Simulation summary

Mg2BiAsP2 (space group P1) | PET-OMat-S (machine-learned potential) (remark: doubtful: the cell and its end members may not have kept one structure) | E_mix (ref. Mg₂AsP₃ and Mg₂Bi₃As, both C2) 22.78 meV atom⁻¹